Computed values

When amorphous HfSi2 (melt-quenched) is calculated with PBEsol (remark: a learned potential made the glass), the typical distance from each Hf atom to its closest Hf neighbor is 3.16 Å, the typical interatomic distance from hafnium to the closest silicon is 2.65 Å and the typical distance from each Si atom to its closest Si neighbor is 2.42 Å.
We ran PBEsol on a random distribution of hafnium vacancies in Al1 Hf1 (space group Cmcm) (6.2 per 100 lattice sites, or 12% of the Hf sites) and found that its typical nearest-neighbour Hf–Hf separation is 3.12 Å, its typical distance d(Hf–Al) to the closest Al atom is 2.83 Å and its typical nearest-neighbour Al–Al separation is 2.60 Å.